Simulation summary

r2SCAN meta-GGA run on polar orthorhombic (Pca21) ZrO2 with Gd on 6.25% of the cation sites and Nb on 6.25% of the cation sites, stress-free, one quasi-random Zr28Gd2Nb2O64 cell finished: average clamped static dielectric constant = 27.4, long-axis (a) static dielectric constant, strain-clamped = 22.7, ε_b at fixed strain (static) = 29.8, static dielectric constant along the polar c axis at fixed strain = 29.6
r2SCAN+rVV10 run on Ce-doped monoclinic ZrO2 (P21/c) with 3.12% of cation sites substituted, relaxed lattice parameters and positions (zero stress), one Zr31CeO64 SQS, no configurational averaging finished: average clamped static dielectric constant = 20.2, smallest eigenvalue of the static ε_r tensor at zero strain change = 16.6, middle principal static relative permittivity at fixed strain = 21.2, highest principal static relative permittivity at constant strain = 22.9
r2SCAN meta-GGA run on polar orthorhombic (Pca21) ZrO2 with Y on 6.25% of the cation sites and F on 3.12% of the anion sites, stress-free, one quasi-random Zr30Y2O62F2 cell finished: average clamped static dielectric constant = 25.2, long-axis (a) static dielectric constant, strain-clamped = 21.3, ε_b at fixed strain (static) = 27.0, static dielectric constant along the polar c axis at fixed strain = 27.2
r2SCAN meta-GGA run on tetragonal (P42/nmc) Hf0.5Zr0.5O2 with Ti on 9.38% of the cation sites, stress-free, one quasi-random Zr15Hf14Ti3O64 cell (remark: the same calculation in r2SCAN+rVV10 missed its lab check; the tetragonal cell is distorted, and is tetragonal only on average) finished: average clamped static dielectric constant = 42.1, smallest eigenvalue of the static ε_r tensor at zero strain change = 18.3, middle principal static relative permittivity at fixed strain = 38.8, highest principal static relative permittivity at constant strain = 69.1
DFT-LDA run on polar orthorhombic (Pca21) Hf0.5Zr0.5O2 with Er on 6.25% of the cation sites and compensating vacancies on 1.56% of the O sites, (111) film, 0% epitaxial strain, one Hf15Zr15Er2O63 SQS supercell (remark: not checked against measurements) finished: average clamped static dielectric constant = 22.8, static dielectric constant perpendicular to the film plane at constant strain = 22.5, mean optical dielectric constant = 5.25, long-axis (a) static dielectric constant, strain-clamped = 19.9, ε_b at fixed strain (static) = 24.4, static dielectric constant along the polar c axis at fixed strain = 24.1
r2SCAN+rVV10 with PBEsol's Born charges and ε∞ run on Ruddlesden-Popper phase Sr3Ti2O7 with 4 Pb substituted for Sr in a cell of 2 formula units, lowest arrangement found, stress-free, space group C2/m, the ideal Ruddlesden-Popper cell's axes a ≤ b, single domain at 0 K and fixed strain (remark: this method missed its lab check; functionals give different space groups) finished: average static dielectric constant = 56.0, ε_s along a = 73.1, b-axis static dielectric constant = 25.3, static permittivity ε_c = 69.5
r2SCAN meta-GGA run on polar orthorhombic (Pca21) HfO2 with Y on 6.25% of the cation sites, Gd on 6.25% of the cation sites and compensating vacancies on 3.12% of the O sites, stress-free, one quasi-random Hf28Y2Gd2O62 cell finished: average clamped static dielectric constant = 22.1, long-axis (a) static dielectric constant, strain-clamped = 19.4, ε_b at fixed strain (static) = 22.8, static dielectric constant along the polar c axis at fixed strain = 23.9
r2SCAN meta-GGA run on HfO2 in space group Pca2₁ (No. 29), (011) epitaxial film, in-plane biaxial strain +2% (remark: not checked against measurements) finished: average clamped static dielectric constant = 24.1, static dielectric constant perpendicular to the film plane at constant strain = 24.3, mean optical dielectric constant = 4.69, long-axis (a) static dielectric constant, strain-clamped = 20.5, ε_b at fixed strain (static) = 26.2, static dielectric constant along the polar c axis at fixed strain = 25.7
DFT (PBEsol) run on monoclinic (P21/c) Hf0.5Zr0.5O2 with La on 18.8% of the cation sites and compensating vacancies on 4.69% of the O sites, stress-free, one quasi-random Hf13Zr13La6O61 cell (remark: the monoclinic phase is strongly distorted) finished: average clamped static dielectric constant = 20.9, smallest eigenvalue of the static ε_r tensor at zero strain change = 18.2, middle principal static relative permittivity at fixed strain = 21.2, highest principal static relative permittivity at constant strain = 23.4
DFT (PBEsol) run on tetragonal (P42/nmc) ZrO2 with Sr on 3.12% of the cation sites and compensating vacancies on 1.56% of the O sites, clamped to the polar phase's (001) plane at -2% biaxial strain, in its own lowest orientation, one quasi-random Zr31SrO63 cell (remark: the same calculation in r2SCAN+rVV10 missed its lab check) finished: average clamped static dielectric constant = 51.0, through-thickness static dielectric constant κ at constant strain, for a film with its fourfold axis along the normal = 22.2, smallest eigenvalue of the static ε_r tensor at zero strain change = 22.1, middle principal static relative permittivity at fixed strain = 57.5, highest principal static relative permittivity at constant strain = 73.3
r2SCAN meta-GGA run on monoclinic P21/c ZrO2 with 3.12% cation-site Pb doping and 1.56% of O sites vacant for charge compensation, relaxed lattice parameters and positions (zero stress), one Zr31PbO63 SQS, no configurational averaging finished: average clamped static dielectric constant = 20.7, smallest eigenvalue of the static ε_r tensor at zero strain change = 17.2, middle principal static relative permittivity at fixed strain = 22.0, highest principal static relative permittivity at constant strain = 23.0
r2SCAN+rVV10 with PBEsol's Born charges and ε∞ run on TiO2 in its rutile form, (110) film clamped to the lattice of IrO2, space group Cmm2, the ideal rutile cell's axes a ≤ b, single domain at 0 K and fixed strain (remark: this method missed its lab check; the cell is polar, so this may be a frozen ferroelectric's response; undoped rutile TiO2 comes out much too soft) finished: average static dielectric constant = 73.9, zero-frequency dielectric constant for E ⊥ film plane = 94.8, ε_s along a = 86.0, b-axis static dielectric constant = 86.0, static permittivity ε_c = 49.5
DFT-LDA run on polar o-phase (Pca21) Hf0.5Zr0.5O2 containing uncompensated O vacancies at a site concentration of 1.56%, (111) film, +2% epitaxial strain, one Hf16Zr16O63 SQS supercell (remark: not checked against measurements) finished: average clamped static dielectric constant = 25.0, static dielectric constant perpendicular to the film plane at constant strain = 23.8, mean optical dielectric constant = 5.55, long-axis (a) static dielectric constant, strain-clamped = 21.7, ε_b at fixed strain (static) = 27.4, static dielectric constant along the polar c axis at fixed strain = 25.8
r2SCAN+rVV10 run on polar o-phase of ZrO2 (Pca2_1) with Si substituting 3.12% of the cations and 1.56% of the O sites left vacant without charge compensation, relaxed lattice parameters and positions (zero stress), one Zr31SiO63 SQS, no configurational averaging (remark: not checked against measurements) finished: average clamped static dielectric constant = 25.8, mean optical dielectric constant = 5.27, long-axis (a) static dielectric constant, strain-clamped = 21.7, ε_b at fixed strain (static) = 28.5, static dielectric constant along the polar c axis at fixed strain = 27.3
DFT-LDA run on monoclinic P21/c ZrO2 with 3.12% cation-site Ba doping and 1.56% of O sites vacant for charge compensation, lattice-matched to the polar phase's (001) plane under -1% biaxial strain, own minimum-energy orientation, cation disorder from a single Zr31BaO63 SQS (remark: not checked against measurements) finished: average clamped static dielectric constant = 19.2, ε_⊥ at constant strain (long axis ∥ film normal, twofold axis in the film plane) = 16.3, mean optical dielectric constant = 5.31, smallest eigenvalue of the static ε_r tensor at zero strain change = 16.1, middle principal static relative permittivity at fixed strain = 20.4, highest principal static relative permittivity at constant strain = 21.2
DFT-LDA run on monoclinic (P21/c) Hf0.5Zr0.5O2 with Mg on 3.12% of the cation sites and compensating vacancies on 1.56% of the O sites, clamped to the polar phase's (001) plane at +2% biaxial strain, in its own lowest orientation, one quasi-random Zr16Hf15MgO63 cell (remark: not checked against measurements) finished: average clamped static dielectric constant = 18.0, static relative permittivity perpendicular to the film, strain fixed, long and twofold axes in-plane = 20.4, mean optical dielectric constant = 5.04, smallest eigenvalue of the static ε_r tensor at zero strain change = 15.2, middle principal static relative permittivity at fixed strain = 18.4, highest principal static relative permittivity at constant strain = 20.5
HSE06 hybrid DFT run on Ba/W co-doped tetragonal ZrO2 (P42/nmc) with 6.25% Ba and 6.25% W on the cation sites, relaxed lattice parameters and positions (zero stress), one Zr28Ba2W2O64 SQS, no configurational averaging (remark: the same calculation in r2SCAN+rVV10 missed its lab check; the tetragonal cell is distorted, and is tetragonal only on average) finished: average clamped static dielectric constant = 38.5, smallest eigenvalue of the static ε_r tensor at zero strain change = 23.6, middle principal static relative permittivity at fixed strain = 42.1, highest principal static relative permittivity at constant strain = 49.9
DFT-LDA run on Ruddlesden-Popper Sr4Ti3O10, (001) film at -0.5% biaxial strain, space group Cmce, the ideal Ruddlesden-Popper cell's axes a ≤ b, single domain at 0 K and fixed strain (remark: the same calculation in r2SCAN+rVV10 missed its lab check) finished: average static dielectric constant = 103, zero-frequency dielectric constant for E ⊥ film plane = 37.5, ε_s along a = 136, b-axis static dielectric constant = 136, static permittivity ε_c = 37.5
r2SCAN meta-GGA run on polar Pca2₁ phase of Hf0.5Zr0.5O2 with 3.12 cat.% La and 3.12 cat.% Ta, relaxed lattice parameters and positions (zero stress), one Hf15Zr15LaTaO64 SQS, no configurational averaging finished: average clamped static dielectric constant = 24.7, long-axis (a) static dielectric constant, strain-clamped = 21.2, ε_b at fixed strain (static) = 27.0, static dielectric constant along the polar c axis at fixed strain = 25.8
DFT-LDA run on rock-salt MgO with 4 Be for Mg in 16 formula units, one quasi-random cell, (111) film at +2% biaxial strain, space group P1, pseudocubic axes a ≤ b ≤ c, single domain at 0 K and fixed strain (remark: the same calculation in r2SCAN+rVV10 missed its lab check; for one orientation of the dopants; r2SCAN+rVV10 misses the rise in permittivity seen in real (Be,Mg)O films) finished: average static dielectric constant = 10.2, zero-frequency dielectric constant for E ⊥ film plane = 9.58, ε_s along a = 9.90, b-axis static dielectric constant = 10.3, static permittivity ε_c = 10.4
DFT-LDA run on P42/nmc HfO2 containing 6.25 cation% Al, compensating O vacancies on 1.56% and further uncompensated O vacancies on 1.56% of the O sites, relaxed lattice parameters and positions (zero stress), one Hf30Al2O62 SQS, no configurational averaging (remark: the same calculation in r2SCAN+rVV10 missed its lab check; the tetragonal cell is distorted, and is tetragonal only on average; the cell is held, and may deform if free) finished: average clamped static dielectric constant = 27.4, smallest eigenvalue of the static ε_r tensor at zero strain change = 21.1, middle principal static relative permittivity at fixed strain = 29.6, highest principal static relative permittivity at constant strain = 31.6
r2SCAN meta-GGA run on monoclinic P21/c ZrO2 with 6.25% cation-site Ga doping and 1.56% of O sites vacant for charge compensation, relaxed lattice parameters and positions (zero stress), one Zr30Ga2O63 SQS, no configurational averaging finished: average clamped static dielectric constant = 19.7, smallest eigenvalue of the static ε_r tensor at zero strain change = 16.6, middle principal static relative permittivity at fixed strain = 20.3, highest principal static relative permittivity at constant strain = 22.1
DFT (PBEsol) run on Al–Ga co-doped polar o-phase ZrO2 (Pca2_1) with Al on 3.12% and Ga on 3.12% of cation sites, compensated by vacancies on 1.56% of O sites, relaxed lattice parameters and positions (zero stress), one Zr30AlGaO63 SQS, no configurational averaging finished: average clamped static dielectric constant = 30.0, long-axis (a) static dielectric constant, strain-clamped = 22.8, ε_b at fixed strain (static) = 29.6, static dielectric constant along the polar c axis at fixed strain = 37.5
DFT-LDA run on polar o-phase of ZrO2 (Pca2_1) with Si substituting 6.25% of the cations and 3.12% of the O sites left vacant without charge compensation, relaxed lattice parameters and positions (zero stress), one Zr30Si2O62 SQS, no configurational averaging (remark: not checked against measurements) finished: average clamped static dielectric constant = 25.1, mean optical dielectric constant = 5.90, long-axis (a) static dielectric constant, strain-clamped = 20.4, ε_b at fixed strain (static) = 26.6, static dielectric constant along the polar c axis at fixed strain = 28.5